Task: estimate the a fit to the RPA's screening (on r2SCAN's bands) result for LiZnAl3P4 (space group P-43m, #215).
Answer: screening parameter μ 1.22 Å⁻¹

Q: What does a fit to the RPA's screening (on r2SCAN's bands) give for LuGaO3 (space group P6_3/mmc, #194)?
A: The screening parameter μ is 1.47 Å⁻¹.

Q: What does a fit to the RPA's screening (on r2SCAN's bands) give for defect chalcopyrite ZnAl2Se4?
A: The screening parameter μ is 1.20 Å⁻¹.

Q: What does a fit to the RPA's screening (on r2SCAN's bands) give for CsRbLu2O4 (space group Pnma)?
A: The screening parameter μ is 1.38 Å⁻¹.

Task: estimate the a fit to the RPA's screening (on r2SCAN's bands) result for Li4SiO4 (space group Cm).
Answer: screening parameter μ 1.40 Å⁻¹

Q: What does a fit to the RPA's screening (on r2SCAN's bands) give for Tl(PF6)Ar2 (space group Fm-3m)?
A: The screening parameter μ is 1.35 Å⁻¹.

Q: What does a fit to the RPA's screening (on r2SCAN's bands) give for BaPoTeO6 (space group P-6c2, #188)?
A: The screening parameter μ is 1.30 Å⁻¹.

Task: estimate the a fit to the RPA's screening (on r2SCAN's bands) result for Pb2BrCl3 (space group Pmn2_1, #31).
Answer: screening parameter μ 1.22 Å⁻¹